Calculated properties

CCSD(T)//ωB97X-D3(BJ) gives the gas-phase reaction SiCl(CH3)3 + SiH(OSiH3)3 → SiH(CH3)3 + SiCl(OSiH3)3 (second reactant: a molecular model of a hydride; surface modeled: silica) (remark: not checked against measurements) an enthalpy change of the reaction at 298 K of 8.3 kJ/mol.

HSE06 on r2SCAN geometries predicts that an O atom (bonded to 1 In and 2 Ga; 3.08 Å from the defect) at interstitial H (charge +1; as a hydroxyl; nearest metals Ga at 2.3 Å, Zn at 2.5 Å, Ga at 2.5 Å, Ga at 2.5 Å and Zn at 2.8 Å) in a-In–Ga–Zn–O with cation ratio In:Ga:Zn = 1:4:1 (remark: such values missed their lab check; a learned potential made the glass) has a C_Q(¹⁷O) of 5.41 MHz.

ωB97X-D3(BJ) gives the product-side complex on the gas-phase silylation pathway from Al(CH₃)₂Cl + SiHCl₃ to Al(SiCl₃)(CH₃)₂ + HCl (spin-zero state) an entropy change from the isolated reactants at 298 K and 1 bar of -148.8 J/(mol K) and a Hirshfeld charge of the first reactant fragment of 0.07 e.

DFT-PBEsol gives the step running along the [11̄0] direction on the (110) facet of MoSi₂ (molybdenum silicide) (C11b structure, unreconstructed, one layer high, from the vicinal (1 1 -1) surface with terraces 7.8 Å wide, third lowest-energy edge termination in PBEsol at midway chemical potentials, whose least coordinated atom is Mo with 5 neighbours, with 1 fewer Si atom per period than the crystal and its terraces would have, for the Mo atom with 8 neighbours within 3.13 Å) a displacement u⊥ from the bulk lattice site (normal to the vicinal plane, positive outwards) of -0.09 angstrom, an average change from bulk in the lengths of bonds to neighboring atoms of -1.1 % and a mean energy of the filled d states (EF set to zero) of -2.32 eV.

B3LYP-D4/C-PCM gives the fourth intermediate in the aqueous cleavage of the Si-N bond of SiF3-N(SiH3)2 (a cluster model of silicon nitride) by H2PO4⁻ (3 further explicit waters, etchant at 1 mol/L, associative path; at this point: adduct) a silicon–nitrogen separation along the bond to the leaving group of 1.973 angstrom.

DFT-HSE06 predicts that N on O's site in amorphous Ga2O3 (at an O site originally bonded to Ga at 1.81 Å, Ga at 1.87 Å, Ga at 1.92 Å) (remark: a learned potential made the glass; not checked against measurements, and a related check on crystals missed; the RPA puts such levels lower in energy; one site in one model) has a transition level ε(+1/-1) measured down from the CBM of 1.71 eV.

r2SCAN+rVV10 predicts that polar orthorhombic (Pca21) HfO2 with Ca on 3.12% of the cation sites and compensating vacancies on 1.56% of the O sites ((111) film at +1% biaxial strain, one quasi-random Hf31CaO63 cell, single domain, axis 1 the long one and 3 along the polarization as counted from fluorite) (remark: not checked against measurements) has a piezoelectric charge constant d33,f of a clamped film, perpendicular to the film plane of -1.33 pm/V.

r2SCAN with half a core hole gives an O atom (neighbours Zn at 1.88 Å (which has 4 O), Zn at 1.91 Å (4 O), Zn at 1.96 Å (4 O)) in amorphous In-Zn oxide (In:Zn = 1:3) (defect-free, quenched sample 1, 1 eV broadening, energy scale calibrated to ZnO's measured peak) (remark: not checked against measurements; a learned potential made the glass) a cross section at the 1st of 4 maxima in the O K-edge NEXAFS spectrum of 1.01 Mb, a maximum cross-section σ_max of O K-edge absorption peak 2 of 4 of 0.85 Mb, an O K-edge XANES peak cross-section (peak 3 of 4) of 0.52 Mb and an O K-edge absorption cross section at the 4th of 4 peaks of 0.56 Mb.

PBE0-D3(BJ)//ωB97X-D3(BJ) predicts that the gas-phase dissociative ionization e⁻ + Et2S2 → CH3CH2SSCH2CH2⁺ (rearranged) + H + 2 e⁻ (parent molecule: diethyl disulfide) (remark: not checked against measurements) has a 0 K thermochemical threshold energy of 10.35 eV.

RPBE//rev-vdW-DF2 predicts that the reaction Mo((CH3)3CN)2(N(CH3)2)2* → Mo((CH3)3CN)2(N(CH3)2)* + N(CH3)2* on Mo(110) precovered with 3.4 N(CH3)2 per nm² (A = 1.75 nm²) has a transition-state energy relative to the gas-phase reactant of 6.20 eV.

r2SCAN + Landauer transport predicts that scandium at the Σ5 [001](210) symmetrical tilt grain boundary in fcc iridium (substituted for Ir, areal solute concentration 6.05 atoms/nm²) (remark: this method missed its lab check on pure metals' clean boundaries; may not be converged) has an additional specific resistance due to the solute of 0.477 fΩ m², a resistance-area product of 0.933 fΩ m², a 1 − T̄ (T̄ = mean electron transmission probability) of 65.7 % and a Landauer conductance per unit cross-sectional area of 0.7041 ×10¹⁵ S/m².

DFT-r2SCAN gives the bcc Ta Σ25(534)[112̄] symmetrical tilt grain boundary (remark: not checked against measurements) a work of separation of 4.55 J m-2.

DFT-r2SCAN gives substitutional nickel on the lanthanum site (Ni(La)) in hexagonal La₂O₃ in P3̄m1, No. 164 (remark: this charge state isn't settled) a shortest Ni–O bond length, q = +2 of 1.86 angstrom and a displacement of Ni from the lattice site in charge state +2 of 0.78 angstrom.

HSE06 on r2SCAN geometries predicts that an excess Cu atom in a SiC:H dielectric with 42% H (-1 charge state, Fermi level at the middle of the gap, averaged over supercells using the most stable site in each) (remark: not checked against measurements; the glass is a bond-switching model) has a dissolution energy with respect to a free Cu atom of -1.19 eV.

r2SCAN+rVV10 predicts that an isolated TiO₂(110) slab of 4 cation planes built from the α-PbO₂-like Pbcn phase (Miller indices referred to a 4.5 × 5.5 × 4.9 Å cell, clean surface) (remark: not checked against measurements) has a specific surface energy (mean of both faces) of 1.39 J m-2 and an absolute vacuum-level difference between the two surfaces of 0.00 eV.

r2SCAN+rVV10 predicts that a free-standing (101) film of 5 cation layers cut from tetragonal (P42/nmc) Hf0.5Zr0.5O2 (indexed on a 3.6 × 3.6 × 5.2 Å cell, Hf and Zr in alternate planes, with 2 H2O taken up on each face per 45 Å² cell) (remark: not checked against measurements; it may have no barrier to the lower form; only metastable) has a total energy referenced to the bulk monoclinic (P21/c) crystal and isolated H₂O molecules at T = 0 K of 221.2 meV per cation and an E − E_min (E_min: lowest energy found for this film) of 13 meV per cation.